When the Sc$_3$AlN$_4$ (11$\bar{2}$0) surface in R$\bar{3}$m, rhombohedral (d$_{slab}$ = 6.2 Å) is calculated with optB88-vdW, the E$_{vac}$ − E$_{CBM}$ is 2.82 eV.

We ran PBE+D4 on a two-dimensional crystal of MgZnBr$_4$ in P2/m, monoclinic (1-layer) and found that its E$_{vac}$ − E$_{CBM}$ is 3.58 eV.

We ran WC on the In$_4$Se$_3$ (110) surface in Pnnm, orthorhombic (d$_{slab}$ = 9.3 Å) and found that its E$_{vac}$ − E$_{CBM}$ is 4.45 eV.

When a two-dimensional crystal of monoclinic aluminum chloride (AlCl₃) in C2/m (1 ML) is calculated with TPSS, the E$_{vac}$ − E$_{CBM}$ is 2.13 eV.

When the (10$\bar{1}$0) surface of hexagonal diamond (C) (slab thickness 8.7 Å, H-passivated) is calculated with HSEsol, the E$_{vac}$ − E$_{CBM}$ is 0.83 eV.

When the Ge$_2$STe (010) surface in Cm, monoclinic (d$_{slab}$ = 8.0 Å) is calculated with HSE06@PBE, the E$_{vac}$ − E$_{CBM}$ is 3.80 eV.

We ran r2SCAN on the InAlN$_2$ (010) surface in Pna2$_1$, orthorhombic (d$_{slab}$ = 13.3 Å) and found that its E$_{vac}$ − E$_{CBM}$ is 4.03 eV.

We ran LDA on the AlInO$_3$ (11$\bar{2}$0) surface in R3c, rhombohedral (d$_{slab}$ = 7.8 Å) and found that its E$_{vac}$ − E$_{CBM}$ is 5.35 eV.

When the fluorite-type SrF$_2$ (111) surface (d$_{slab}$ = 13.5 Å) is calculated with PBE, the E$_{vac}$ − E$_{CBM}$ is 1.36 eV.

When a (10-10) film of CdSe (about 15 Å thick) is calculated with PBE+D3(BJ), the E$_{vac}$ − E$_{CBM}$ is 4.56 eV.

When the SiSn (100) surface in Pmma, orthorhombic (slab thickness 16.6 Å, H-passivated) is calculated with r2SCAN, the E$_{vac}$ − E$_{CBM}$ is 3.69 eV.

We ran r2SCAN on the Y$_2$Sc$_3$N$_5$ (110) surface in I4/mmm, tetragonal (d$_{slab}$ = 7.0 Å) and found that its E$_{vac}$ − E$_{CBM}$ is 2.75 eV.

When a two-dimensional crystal of Mg$_2$ZnCl$_6$ is calculated with PBE+U, the E$_{vac}$ − E$_{CBM}$ is 3.11 eV.

We ran PBE on a thin (100)-oriented layer of CsCNS (thickness ≈ 8 Å, O substituted for the outermost S) and found that its E$_{vac}$ − E$_{CBM}$ is 1.15 eV.

When the YSc$_5$N$_6$ (010) surface in Cmmm, orthorhombic (d$_{slab}$ = 20.4 Å) is calculated with r2SCAN, the E$_{vac}$ − E$_{CBM}$ is 3.60 eV.

When the LaSO (110) surface in Cmce, orthorhombic (d$_{slab}$ = 8.1 Å) is calculated with PBE, the E$_{vac}$ − E$_{CBM}$ is 1.85 eV.

We ran HSE06@PBE on the CdZn$_2$S$_2$Se (100) surface in I$\bar{4}$m2, tetragonal (d$_{slab}$ = 4.0 Å) and found that its E$_{vac}$ − E$_{CBM}$ is 3.28 eV.

When the (010) surface of AlGaAs2 in Cm (17.9 Å film) is calculated with rVV10, the E$_{vac}$ − E$_{CBM}$ is 3.98 eV.

We ran HSEsol on a Zn-on-Ga substitution in a sheet of GaAlTe$_2$ (-0.8% in-plane biaxial strain, 1 in 9 substituted) (remark: doubtful) and found that its E$_{vac}$ − E$_{CBM}$ is 5.23 eV.

When a two-dimensional crystal of WSeTe is calculated with PBEsol (remark: doubtful), the E$_{vac}$ − E$_{CBM}$ is 3.33 eV.

We ran optB86b-vdW on the SnSi$_2$Ge$_3$ (100) surface in I$\bar{4}$m2, tetragonal (slab thickness 8.1 Å, H-passivated) and found that its E$_{vac}$ − E$_{CBM}$ is 3.64 eV.

We ran PBEsol on the LiCuClBr (11$\bar{2}$0) surface in P3m1, trigonal (d$_{slab}$ = 15.5 Å) and found that its E$_{vac}$ − E$_{CBM}$ is 3.20 eV.

When the Ga$_3$NO$_3$ (0001) surface in P6$_3$/m, hexagonal (d$_{slab}$ = 4.7 Å) is calculated with HSE06@PBE, the E$_{vac}$ − E$_{CBM}$ is 4.31 eV.

We ran PBE on substitutional Sb in a sheet of P (12.5% Sb-doped, at an in-plane biaxial strain of +0.8%) (remark: doubtful) and found that its E$_{vac}$ − E$_{CBM}$ is 3.84 eV.